DFT results

When NpZrS4 [C2/m, No. 12] is calculated with DFT-HSE06, the calculated smallest valence-to-conduction band separation at the same k-point is 2.37 eV.
When CH8N3O4PS [C2/c, No. 15] is calculated with DFT-HSE06, the calculated smallest valence-to-conduction band separation at the same k-point is 4.90 eV and the calculated band gap including spin-orbit coupling is 4.90 eV.
When BaB4S7 [Pmn21, No. 31] is calculated with DFT-HSE06, the calculated smallest valence-to-conduction band separation at the same k-point is 3.78 eV and the calculated band gap including spin-orbit coupling is 3.76 eV.
We ran DFT-HSE06 on Na3LiTi2Se6 [C2/m] and found that its calculated smallest valence-to-conduction band separation at the same k-point is 1.64 eV, its calculated band gap including spin-orbit coupling is 1.23 eV and its calculated Eg^dir (with SOC) is 1.51 eV.
When BiAlSeCl4 [I-4, No. 82] is calculated with DFT-HSE06, the calculated smallest valence-to-conduction band separation at the same k-point is 3.44 eV, the calculated band gap including spin-orbit coupling is 2.16 eV and the calculated Eg^dir (with SOC) is 2.19 eV.
We ran DFT-r2SCAN on Li3(NH)(NH2) [Pm, No. 6] and found that its calculated smallest valence-to-conduction band separation at the same k-point is 2.60 eV.
We ran DFT-HSE06 on Ba3ScBi3 [Cmce] and found that its calculated smallest valence-to-conduction band separation at the same k-point is 1.24 eV, its calculated band gap including spin-orbit coupling is 0.91 eV and its calculated Eg^dir (with SOC) is 0.91 eV.
We ran DFT-HSE06 on TaBr2F2 [Immm, No. 71] and found that its calculated smallest valence-to-conduction band separation at the same k-point is 3.22 eV, its calculated band gap including spin-orbit coupling is 3.01 eV and its calculated Eg^dir (with SOC) is 3.17 eV.